Simulation summary

Cl-covered Si(001)-2×1 with rebonded SB steps, reaction Ge2H6(g) + Cl* → GeH3* + GeH3Cl(g) (exchange with a surface group; the two bonds swap partners) at a surface Si atom that is rebonded to a step, 4.73 nm² surface cell by RPBE//r2SCAN+rVV10 (remark: not checked against measurements) => ΔE‡ (from the adsorbed state) 2.68 eV, E$_{TS}$ − E(separated reactants) 2.97 eV, overall activation energy, largest rise from any state to a later one, with desorption included 2.97 eV
amorphous SiO2 with 4.1 Si-CH3 per nm², etch step (*O)3Si(CH3) + HF(g) → (*O)2SiF(CH3) + *OH (HF breaking the Si-O back bond), at the Si that starts bonded to O at 1.62, O at 1.64, O at 1.67 and C at 1.85 Å, whose 1.62 Å bond breaks, 1.45 nm² cell by r2SCAN+rVV10 (remark: this method missed its lab check on barriers; may include the release of crowding strain; one patch of a glass that a learned potential made; one site of one small amorphous model) => barrier height ΔE‡ above the adsorbed pre-reaction complex 1.10 eV, energy of the transition state with respect to the infinitely separated reactants 0.68 eV, E$_{a}$,rev 0.88 eV
fluorine-passivated Si$_{0.5}$Ge$_{0.5}$(100)-2×1 surface with a single F bonded to every dimer atom, etch step (*Ge)(*GeF)(*Si)SiF + HF(g) → (*GeF)(*Si)SiF2 + *GeH (HF breaking the Si-Ge back bond), Si site with initial bond lengths Si–F 1.59 Å, Si–Si 2.35 Å, Si–Ge 2.39 and 2.47 Å, cleavage of the 2.39 Å bond, 1.22 nm² surface cell by RPBE//r2SCAN+rVV10 (remark: r2SCAN+rVV10 missed its lab check on barriers; one random arrangement of the alloy) => barrier height ΔE‡ above the adsorbed pre-reaction complex 1.55 eV, energy of the transition state with respect to the infinitely separated reactants 1.41 eV, E$_{a}$,rev 1.48 eV